Simulation summary

compound  system  method  remark  core-electron binding energy shift ΔCEBE of In 3d from the In mean in the defect-free film [eV]
amorphous InGaZnO4 (cooled at 3 K/ps)  In atom (with a share of the trapped electrons; neighbours O at 2.12, 2.23, 2.25 and 2.41 Å; nearest metal Zn at 2.58 Å; 1.67 Å from the defect) at an O vacancy (charge 0; the missing O was bonded to 1 In, 1 Ga and 1 Zn; nearest metals In at 1.7 Å, Zn at 2.0 Å, Ga at 2.1 Å, Zn at 2.8 Å and Ga at 3.1 Å)  r2SCAN ΔSCF  not checked against measurements; a learned potential made the glass; it may ionize in a larger cell  -0.66